Calculated properties

Crystal	System	Theory	Remark	Impurity segregation energy with respect to the substitutional position in bulk Mo (negative = attractive) [eV]
bcc Mo Σ5 (310)[001] symmetrical tilt grain boundary with Ta impurity	Mo-site substitution, d = 1.2 Å from the GB plane, GB area per solute 0.78 nm²	r2SCAN	this method missed its lab check	0.20